| compound | case | functional | cell volume per atom [Å3/atom] |
|---|---|---|---|
| O3-NaCoO2 | P = 2.5 GPa | PET-OMAD-S (machine-learned potential) | 9 |